Calculated properties

HSE06 hybrid DFT run on SrAg2ZrSe4 (No. 35) finished: computed minimum direct energy gap = 1.949 eV